Simulation summary

| Crystal | Symmetry | Case | Method | Remark | Change in rigid work of separation per W atom relative to the pure crystal [eV] | Rigid-block cohesive strength estimated at the separation of maximum traction in r2SCAN [GPa] | Estimated change in peak cohesive stress (σ_max − σ_max,pure)/σ_max,pure at the r2SCAN peak-traction opening [%] |
|---|---|---|---|---|---|---|---|
| MoSi2 | I4/mmm | cleavage through a sheet of W on Mo sites in the (001) plane, C11b structure, 2.44 W per nm² or 1 per 4 primitive cells of the plane, neutral cell, cut between atomic planes 1.33 Å apart, with Si outermost on both sides | PBEsol on rescaled r²SCAN geometries | not checked against measurements | 0.10 | 36.1 | 0.7 |